{"compound": "TiNbCu₄", "space_group": "F4̄3m", "system": "ε_biax = +3% in the (001) plane", "method": "PW91", "density of states within about 0.2 eV of the Fermi level [states/eV per atom]": 1.577}
{"compound": "InAuPdBi", "space_group": "F4̄3m", "method": "RPBE", "density of states within about 0.2 eV of the Fermi level [states/eV per atom]": 0.842, "mean Fermi velocity [10⁵ m/s]": 5.112}
{"compound": "FeTe", "system": "freestanding sheet", "method": "DFT (PBEsol)", "remark": "doubtful", "density of states within about 0.2 eV of the Fermi level [states/eV per atom]": 0.496, "spin polarisation near the Fermi level [%]": -18.47, "largest spin moment on one atom [μB]": 1.869}
{"compound": "cubic perovskite CaRuO₃", "system": "keeping the SrRuO₃ lattice", "method": "DFT (PBE)", "density of states within about 0.2 eV of the Fermi level [states/eV per atom]": 0.368, "spin polarisation near the Fermi level [%]": -18.19, "largest spin moment on one atom [μB]": 1.155}
{"compound": "TaCrAlC", "space_group": "P3̄m1", "system": "at 15 GPa", "method": "r2SCAN meta-GGA", "density of states within about 0.2 eV of the Fermi level [states/eV per atom]": 0.333}
{"compound": "TaWRu₆", "space_group": "P4/mmm", "method": "r2SCAN meta-GGA", "density of states within about 0.2 eV of the Fermi level [states/eV per atom]": 0.985}
{"compound": "CdSnN2", "space_group": "P3m1", "system": "on the lattice of ZnSnN2", "method": "LAK", "density of states within about 0.2 eV of the Fermi level [states/eV per atom]": 0.089}
{"compound": "WReSe₂Te₂", "space_group": "P6̄m2", "method": "r2SCAN+D3(BJ)", "density of states within about 0.2 eV of the Fermi level [states/eV per atom]": 0.488}
{"compound": "WTiO₄", "space_group": "P6̄m2", "system": "keeping the WMoO₄ lattice", "method": "r2SCAN+D3(BJ)-ATM", "remark": "doubtful", "density of states within about 0.2 eV of the Fermi level [states/eV per atom]": 0.137}
{"compound": "NbMoN₂", "space_group": "P3̄m1", "method": "TPSS", "density of states within about 0.2 eV of the Fermi level [states/eV per atom]": 0.387}
{"compound": "Zn₂PBr", "space_group": "P6̄m2", "method": "DFT (PBEsol)", "density of states within about 0.2 eV of the Fermi level [states/eV per atom]": 0.147, "elastic constant C11 [GPa]": 67.19, "elastic constant C12 [GPa]": 78.02, "elastic constant C13 [GPa]": 33.24, "elastic constant C33 [GPa]": 113.9, "elastic constant C44 [GPa]": 22.63}
{"compound": "LuNbO2Se2", "space_group": "P-4m2", "system": "at 4 GPa", "method": "DFT-LDA", "remark": "doubtful", "density of states within about 0.2 eV of the Fermi level [states/eV per atom]": 0.258}
{"compound": "CdZn₃SeTe₃", "space_group": "P4/mmm", "method": "PW91", "density of states within about 0.2 eV of the Fermi level [states/eV per atom]": 0.445}
{"compound": "PtSTe", "space_group": "P6̄m2", "method": "TPSS", "density of states within about 0.2 eV of the Fermi level [states/eV per atom]": 0.553}
{"compound": "AgAl", "space_group": "R3̄m", "system": "ε_biax = +1.2% in the (0001) plane", "method": "DFT (PBE)", "density of states within about 0.2 eV of the Fermi level [states/eV per atom]": 0.339, "mean Fermi velocity [10⁵ m/s]": 10.14}
{"compound": "Ge₂InSbTe₅", "space_group": "R3m", "method": "rev-vdW-DF2", "remark": "doubtful", "density of states within about 0.2 eV of the Fermi level [states/eV per atom]": 0.267}
{"compound": "CuPt-type Ga₂AsSb", "method": "DFT (PBEsol)", "remark": "doubtful", "density of states within about 0.2 eV of the Fermi level [states/eV per atom]": 0.023}
{"compound": "WMoN", "space_group": "I4₁md", "system": "+1% [110] uniaxial strain", "method": "DFT (PBEsol)", "density of states within about 0.2 eV of the Fermi level [states/eV per atom]": 0.616, "energy relative to the unstrained cell [meV/atom]": 1.434, "uniaxial stress, positive in tension [GPa]": 4.069}
{"compound": "half-Heusler MgAgSb", "system": "ε_biax = +2.4% in the (001) plane", "method": "DFT-LDA", "density of states within about 0.2 eV of the Fermi level [states/eV per atom]": 0.170, "mean Fermi velocity [10⁵ m/s]": 6.961}
{"compound": "Ag₂Ga₂SeTe₃", "space_group": "Pmm2", "system": "at 4.5 GPa", "method": "r2SCAN meta-GGA", "density of states within about 0.2 eV of the Fermi level [states/eV per atom]": 0.389}
{"compound": "AgCuNiSn", "space_group": "Pmn2₁", "method": "DFT-LDA", "density of states within about 0.2 eV of the Fermi level [states/eV per atom]": 0.396}
{"compound": "InAl₂", "space_group": "I4/mmm", "system": "at 12 GPa", "method": "DFT (PBEsol)", "density of states within about 0.2 eV of the Fermi level [states/eV per atom]": 0.397}
{"compound": "Al", "method": "DFT (PBE)", "density of states within about 0.2 eV of the Fermi level [states/eV per atom]": 0.409, "mean Fermi velocity [10⁵ m/s]": 14.19, "shear modulus (Hill average) [GPa]": 27.85, "Young's modulus (Hill average) [GPa]": 74.73, "Poisson's ratio (Hill average)": 0.342, "longitudinal speed of sound in a polycrystal [km/s]": 6.521, "measured": "shear modulus = 27 GPa (fcc), Young's modulus = 70 GPa (thin rod), Poisson's ratio = 0.34 (pure, soft), longitudinal speed of sound = 6.4 km/s (plate (bulk) velocity)"}
{"compound": "YNbCoAu", "space_group": "Amm2", "method": "DFT (PBEsol)", "density of states within about 0.2 eV of the Fermi level [states/eV per atom]": 0.523, "mean Fermi velocity [10⁵ m/s]": 3.440}